Computed values

a-GaZnO (Ga:Zn = 1:5), O atom (bonded to 1 Ga and 3 Zn; to 1 Ga and 2 Zn without the defect; 3.26 Å from the defect) at an O vacancy holding one H (charge -1; as H on metal; the missing O was bonded to 4 Zn; nearest metals Zn at 1.6 Å, Zn at 1.8 Å, Zn at 2.1 Å, Zn at 2.3 Å and Zn at 3.1 Å) by HSE06 on r2SCAN geometries (remark: such values missed their lab check; a learned potential made the glass; it may ionize in a larger cell; metals trap two of the electrons, and in HSE06 such forms are almost never as stable as charge +1; the sign means little, as η is near 1) => ¹⁷O quadrupolar coupling constant C_Q -2.40 MHz
amorphous Ga-Zn oxide (Ga:Zn = 1:1), O atom (bonded to 1 Ga and 3 Zn at 1.84 to 2.11 Å) (the lower in coupling of 2 such), defect-free, quenched sample 7 by r2SCAN with semicore states (remark: such values missed their lab check; a learned potential made the glass) => ¹⁷O quadrupolar coupling constant C_Q -2.66 MHz